DFT results

When RbNaCo2Cl8 in P1 is calculated with r2SCAN+U+rVV10, the closest Co–Cl contact distance is 2.17 angstrom, the closest Na–Cl contact distance is 2.78 angstrom and the closest Rb–Cl contact distance is 3.46 angstrom.

We ran r2SCAN on LaIr3Ga2 in P6/mmm and found that its closest Ir–Ga contact distance is 2.52 angstrom and its closest La–Ga contact distance is 3.25 angstrom.

When Nb4NiRu5 in C2/m is calculated with r2SCAN, the closest Nb–Ru contact distance is 2.58 angstrom, the closest Nb–Ni contact distance is 2.64 angstrom and the closest Ni–Ru contact distance is 2.67 angstrom.

When C14H14N2 in P-1 is calculated with r2SCAN+rVV10, the closest H–N contact distance is 1.02 angstrom, the closest C–H contact distance is 1.08 angstrom, the closest C–N contact distance is 1.28 angstrom and the shortest C–C distance is 1.39 angstrom.